DFT results

- the reaction SiClCH3* → SiCH3* + Cl* on Si-terminated tetragonal MoSi2(112): rev-vdW-DF2 Si-Cl separation at the saddle point for the dissociating bond 2.30 Å, transition-state imaginary-mode wavenumber with immobile slab atoms, sign dropped 62 cm^-1, net charge on the adsorbate at the saddle point (Bader partitioning) -0.18 e, zero-point energy correction to the forward activation energy -0.01 eV